Crystal & Space group & System & Functional & Remark & Result \\
\hline
LaIr$_4$Ge$_6$ & I-42m, no. 121 & - & r2SCAN+SOC & - & DOS within ~0.4 eV of E$_F$ 0.296 states/eV per atom \\
Pd$_6$Ag$_5$Bi & Cmmm, no. 65 & (010) surface, 18.7 Å film & PBEsol & - & DOS within ~0.2 eV of E$_F$ 0.324 states/eV per atom \\
VSnO$_2$ & R-3m, no. 166 & Pb substitutional on Sn, 14.3% Pb & r2SCAN & - & unit-cell parameter a 3.088 Å; cell parameter along the c axis 19.91 Å; mean dopant-site bond length (CN = 2) 2.421 Å; relative variation of the volume per atom 1.408 % \\
Nb$_4$B$_2$SnS & P-6m2, no. 187 & - & r2SCAN & - & unit-cell parameter a 3.336 Å; cell parameter along the c axis 12.73 Å; density 7.367 g cm⁻³; mean nearest-neighbour (NN) spacing 2.387 Å; shortest interatomic distance 2.246 Å \\
L12 PtNi3 & Pm-3m & Fe substituting for Ni, 1 in 24 & r2SCAN+rVV10 & doubtful: it includes the strain energy of another functional's geometry & ΔE$_{sub}$ -0.55 eV \\
MgY$_4$Zn$_2$Al & R-3m, no. 166 & - & PBEsol & - & DOS within ~0.2 eV of E$_F$ 1.012 states/eV per atom; G$_{VRH}$ 31.18 GPa; aggregate Young's modulus Y (VRH) 79.57 GPa; C$_{11}$ 114.4 GPa; C$_{12}$ 38.87 GPa; C$_{13}$ 24.88 GPa \\
rhombohedral CrCl3 & R-3 & sheet, 1 layer & rev-vdW-DF2 & - & E$_{vac}$ − E$_{VBM}$ 6.77 eV \\
Ag$_2$HgGeSe$_2$Te$_2$ & Fmm2, no. 42 & (110) surface, 9.2 Å film & PET-OMAD-S (machine-learned potential) & - & surface energy 0.28 J/m2 \\